Within CCSD(T)//ωB97X-D3(BJ), the dissociation of PbOCl₂ into PbOCl and Cl in the gas phase (remark: not checked against measurements) is found to have a D_0 of 1.75 eV.
the gas-phase dissociation nPrSH → CH2CH2SH + CH3 (parent molecule: 1-propanethiol) was studied in PBE0-D3(BJ)//ωB97X-D3(BJ) (remark: not checked against measurements), where its D_0 equals 3.65 eV.